DFT results

* Ni$_2$CoTa(100) surface (I-4m2, #119), thickness t = 9.1 Å: LDA average DOS within approximately ±0.2 eV of the Fermi level 1.062 states/eV per atom
* Au2Ag6Sb (Immm): r²SCAN+rVV10 average DOS within approximately ±0.2 eV of the Fermi level 0.234 states/eV per atom
* MnZrGe, (001) film, thickness ≈ 14 Å, indices referred to the ordered cell: HSE average DOS within approximately ±0.2 eV of the Fermi level 0.379 states/eV per atom, spin polarization P close to the Fermi level -23.84 %, maximum spin magnetic moment on a single atom 3.406 μB
* CuPdLa$_2$Ge$_2$ (P-6m2, #187): r²SCAN average DOS within approximately ±0.2 eV of the Fermi level 0.486 states/eV per atom
* La$_2$CaTe$_3$, (10-10) film, ~12 Å thick ({211} of the parent cubic lattice), outermost La replaced by Ce: GGA-PBEsol average DOS within approximately ±0.2 eV of the Fermi level 1.355 states/eV per atom, spin polarization P close to the Fermi level 77.81 %, maximum spin magnetic moment on a single atom 1.328 μB
* BiCs$_2$F$_6$(111) surface (Fm-3m, #225), thickness t = 10.7 Å: HSE average DOS within approximately ±0.2 eV of the Fermi level 0.521 states/eV per atom
* Hf$_5$N$_4$(100) surface (I4/m, #87), thickness t = 3.5 Å: GGA-PBEsol average DOS within approximately ±0.2 eV of the Fermi level 0.686 states/eV per atom
* Au$_6$Pd$_3$Mn$_2$(001) surface (C2/m, #12), thickness t = 9.8 Å: WC average DOS within approximately ±0.2 eV of the Fermi level 0.366 states/eV per atom, spin polarization P close to the Fermi level -12.10 %, maximum spin magnetic moment on a single atom 4.273 μB
* Sc2Pt2Ga, (100) film, about 8 Å thick (on the ordered crystal's own axes), with Al for the outermost Ga: optB88-vdW average DOS within approximately ±0.2 eV of the Fermi level 0.786 states/eV per atom
* InAg$_2$Mg$_2$(100) surface (P4/mbm, #127), thickness t = 7.5 Å: HISS (remark: doubtful) average DOS within approximately ±0.2 eV of the Fermi level 0.352 states/eV per atom
* NiCo$_2$W(100) surface (I4/mmm, #139), thickness t = 9.0 Å: r²SCAN average DOS within approximately ±0.2 eV of the Fermi level 1.306 states/eV per atom
* Sn$_2$Pd$_4$Ca(101) surface (I4/mcm, #140), thickness t = 14.5 Å: r²SCAN average DOS within approximately ±0.2 eV of the Fermi level 0.375 states/eV per atom
* CaIrO3 (R-3): optB88-vdW average DOS within approximately ±0.2 eV of the Fermi level 0.672 states/eV per atom, spin polarization P close to the Fermi level -20.30 %, maximum spin magnetic moment on a single atom 0.427 μB
* Mo$_4$WNb(100) surface (Cmm2, #35), thickness t = 4.7 Å: r²SCAN average DOS within approximately ±0.2 eV of the Fermi level 1.009 states/eV per atom
* NiBiSe, (001) film, about 9 Å thick: GGA-PBEsol average DOS within approximately ±0.2 eV of the Fermi level 0.513 states/eV per atom
* Au$_4$RhY$_5$ (P4/mmm, #123): HISS average DOS within approximately ±0.2 eV of the Fermi level 0.476 states/eV per atom
* BaPt3 (R-3m), (11-20) surface, 6.8 Å film: GGA-PBEsol average DOS within approximately ±0.2 eV of the Fermi level 0.801 states/eV per atom
* GaRhYCa (Amm2, #38): BEEF-vdW average DOS within approximately ±0.2 eV of the Fermi level 0.697 states/eV per atom, mean carrier speed at the Fermi energy 3.583 10⁵ m/s
* InNbHfC (P-3m1, #164): HSE average DOS within approximately ±0.2 eV of the Fermi level 0.197 states/eV per atom
* PdPtGe (P63mc), (10-10) surface, 3.5 Å film: HSE average DOS within approximately ±0.2 eV of the Fermi level 0.311 states/eV per atom
* RhAu3Cu4 (C2/m), (100) surface, 4.0 Å film: GGA-PBEsol average DOS within approximately ±0.2 eV of the Fermi level 0.682 states/eV per atom
* ZnRhScMg(110) surface (F-43m, #216), thickness t = 6.8 Å: BEEF-vdW average DOS within approximately ±0.2 eV of the Fermi level 0.772 states/eV per atom
* Sc5Co4Ga (P4/mmm): r²SCAN average DOS within approximately ±0.2 eV of the Fermi level 0.382 states/eV per atom, maximum spin magnetic moment on a single atom 1.134 μB
* SrMg2Rh (Cmcm), (001) surface, 8.0 Å film: r²SCAN average DOS within approximately ±0.2 eV of the Fermi level 0.538 states/eV per atom